Computed values

[HSE06] 4H-SiC, defect pair of a Mg atom occupying a Si lattice site and an O atom occupying a C lattice site, 4H host, C-sublattice h site and Si-sublattice k site, -1 charge state, spin-1/2, near-Cs symmetry: total spin population on the C atoms = 0.27 electrons, total spin population on the Mg atoms = 0.00 electrons, total spin population on the O atoms = 0.03 electrons, total spin population on the Si atoms = 0.70 electrons